Calculated properties

| compound | case | functional | remark | vertical -2-to--3 level measured from the valence band maximum of 4H-SiC [eV] | E_rel (q: -2 → -3, after the vertical transition) [eV] | vertical -3-to--2 level measured from the valence band maximum of 4H-SiC [eV] | E_rel (q: -3 → -2, after the vertical transition) [eV] | ΔQ = (Σ m_i ΔR_i²)^½ between charge states -2 and -3 [amu^½ Å] |
|---|---|---|---|---|---|---|---|---|
| vacancy on the Si site near the SiO2-on-4H-SiC(11-20) interface | 4-fold C-coordinated site in 4H-SiC, 3.8 Å away from interface 1 | HSE | one site in one model; this method missed its lab check | 3.23 | 0.35 | 2.53 | 0.35 | 0.9 |